Calculated properties

r2SCAN predicts that the (011) face of orthorhombic SrLaRu2O6 [Pmn2_1, no. 31] has a surface energy of 1.37 J m⁻². anisotropic Eliashberg theory in r2SCAN gives SrAlSn [P63mc] a r2SCAN superconducting critical temperature from the anisotropic Eliashberg equations of 2.8 K. r2SCAN gives monoclinic Mg15Ti2O14NF4 [Pm, no. 6] a shear modulus of 100 GPa and a tensile modulus of 240 GPa. r2SCAN gives Ca6LaPt3 [P63mc] a formation energy per atom of -0.76 eV atom⁻¹. Boltzmann equation in PET-MAD, on a structure that the potential relaxed and DFT didn't predicts that tetragonal ZnTiN2 [P-4m2, no. 115] (temperature: 300, grain: 20) has an orientationally averaged lattice thermal conductivity κ_lat with grain-boundary scattering (d = 20 nm, T = 300 K, ML potential, BTE) of 9.98 W/m·K. r2SCAN+rVV10 predicts that orthorhombic Sc2OsC2 [Pnma, no. 62] has a net spin moment of 0.00 μ_B/atom. r2SCAN gives tetragonal CuSi2BAs4 [I-42m, no. 121] a K0 of 96 GPa. r2SCAN+rVV10 gives chalcopyrite BeGeAs2 (temperature: 300) a lattice thermal conductivity κL in the c direction at room temperature from the phonon BTE with the r2SCAN functional of 45.99 W/m·K. r2SCAN predicts that orthorhombic Y2NiS [Cmcm, no. 63] has a density of 5.34 g/cm³, a decomposition energy ΔEd (compound minus competing phases) of 9 meV atom⁻¹, a cohesive energy of 5.28 eV atom⁻¹ and a total density of states (TDOS) at EF of 0.66 per eV per atom. PET-MAD, anharmonic (SCPH), static frequency at 300 K, on a structure that the potential relaxed and DFT didn't gives SrO2 [I4/mmm] (temperature: 300) a static SCPH frequency of the lowest zone-center optical mode at room temperature using an MLIP of 136 cm^-1. In experiments on BP (F-43m), the density is 2.9 g/cm³ and the cohesive energy is 5.04 eV per atom (heats of formation). r2SCAN gives wurtzite BP [P63mc] a density of 2.97 g/cm³, a decomposition energy ΔEd (compound minus competing phases) of 14 meV atom⁻¹ and a cohesive energy of 5.26 eV atom⁻¹. r2SCAN predicts that orthorhombic La2BiO2 [Ibam, no. 72] has a formation energy per atom of -2.94 eV atom⁻¹.